When C18H14HgN4S2 (P-1) is calculated with r2SCAN+rVV10, the number of electrons in occupied 5d states per Hg atom is 9.9, the Hg 5d-band center vs. VBM (occupied states) is -5.85 eV, the number of electrons in occupied 2p states per C atom is 2.8, the C 2p-band center vs. VBM (occupied states) is -4.96 eV, the number of electrons in occupied 2p states per N atom is 3.6 and the N 2p-band center vs. VBM (occupied states) is -5.20 eV.
We ran r2SCAN meta-GGA on MgPd2Si2 (Fmmm) and found that its partial DOS of Pd 4d states at EF per eV and Pd atom is 0.21 and its partial DOS of Si 3p states at EF per eV and Si atom is 0.43.
We ran r2SCAN meta-GGA on TaNb2MoCo2 (Fmm2) and found that its intraband plasma frequency is 3.07 eV, its rms Fermi velocity ⟨v_F²⟩^(1/2) is 2.59 ×10⁵ m/s, its electrical resistivity times electron MFP is 14.4 ×10⁻¹⁶ Ω m², its min. plasma freq. is 2.90 eV, its largest principal plasma frequency is 3.24 eV and its ρλ product along the best axis is 13.2 ×10⁻¹⁶ Ω m².
We ran HSE06 hybrid DFT on TbScS3 (Pnma) (remark: 4f levels left out) and found that its calculated bandgap energy is 2.75 eV.